First-principles data

Task: estimate the the study of adsorption in the RPA (on RPBE's orbitals and structures) result for the (0001) surface of V2GaC in P63/mmc.
Answer: E_top − E_other for CO (RPA, most favorable other site) 0.47 eV

Q: What does the study of adsorption in the RPA (on RPBE's orbitals and structures) give for the (001) surface of TbRh2Ge2 in I4/mmm?
A: The E_top − E_other for CO (RPA, most favorable other site) is 0.21 eV.

Q: What does the study of adsorption in the RPA (on RPBE's orbitals and structures) give for a (111)-oriented surface of L12 SnPt3?
A: The E_top − E_other for CO (RPA, most favorable other site) is -0.06 eV and the energy of on-top H relative to its most favourable other adsorption site in the random phase approximation is 0.22 eV.

Q: What does the study of adsorption in the RPA (on RPBE's orbitals and structures) give for a (111)-oriented surface of Ir2NiHf in No. 123?
A: The E_top − E_other for CO (RPA, most favorable other site) is -0.03 eV.

Q: What does the study of adsorption in the RPA (on RPBE's orbitals and structures) give for a (111)-oriented surface of L12 InPt3 in No. 221?
A: The E_top − E_other for CO (RPA, most favorable other site) is 0.05 eV and the energy of on-top H relative to its most favourable other adsorption site in the random phase approximation is 0.21 eV.

Q: What does the study of adsorption in the RPA (on RPBE's orbitals and structures) give for a (10-10)-oriented surface of ReHfSi in No. 189?
A: The E_top − E_other for CO (RPA, most favorable other site) is 0.11 eV.

Task: estimate the the study of adsorption in the RPA (on RPBE's orbitals and structures) result for the (31-1) surface of Sc2Mo2C3 in C2/m.
Answer: E_top − E_other for CO (RPA, most favorable other site) 0.00 eV

Task: estimate the the study of adsorption in the RPA (on RPBE's orbitals and structures) result for a (111)-oriented surface of Ir3Th in No. 221.
Answer: E_top − E_other for CO (RPA, most favorable other site) -0.13 eV